HSE06+D3(BJ) predicts that C7H11NO5 (space group P-1) (+2% uniaxial strain along [010]) has a theoretical band gap of 3.89 eV.

DFT (PBEsol) gives NaPdAu3C6N6 (space group P312) (under 16 GPa) a theoretical band gap of 0.00 eV.

rev-vdW-DF2 predicts that Hf2TaS2Se4 (space group P3m1) (+1.6% uniaxial strain along [0001]) has a theoretical band gap of 0.00 eV.

hybrid DFT (HSE06) gives wurtzite GaAs (space group P63mc) (+1.8% shear strain between [0001] and [1-100]) a theoretical band gap of 1.32 eV. Measurements on unstrained GaAs (cubic, F-43m) find a band gap of 1.42 eV (direct).

rev-vdW-DF2 gives CaSnCl4 (space group C2/m) (same cell size and shape as CaSnBr4) a theoretical band gap of 2.98 eV.

hybrid DFT (HSE06) predicts that CV2 (space group P-3m1) (+2.4% uniaxial strain along [0001]) has a theoretical band gap of 0.00 eV. In experiments on unstrained VC0.5 (alloy, orthorhombic, Pbcn), the band gap is 0 eV (a metal, no gap).

DFT-LDA predicts that Li2ReI6 (space group P-31m) (remark: not the ground state) has a theoretical band gap of 0.16 eV.

r2SCAN0 predicts that PbBi2O6 (space group P-31m) has a theoretical band gap of 2.34 eV. Experiment gives PbBi2O6 (P-31m) a band gap of 1.92 eV (PbSb2O6 type).

hybrid DFT (HSE06) gives Cs2RbLaF6 (space group Fm-3m) a theoretical band gap of 7.63 eV.

DFT (PBEsol) predicts that InBP2 (space group P3m1) ((0001)-plane biaxial strain: -0.75%) has a theoretical band gap of 0.00 eV.

DFT (PBEsol) predicts that TaNb5W4Mo2 (space group I4mm) has a theoretical band gap of 0.00 eV.

r2SCAN-L predicts that BaV2HfO6 (space group P4/mmm) has a theoretical band gap of 0.00 eV.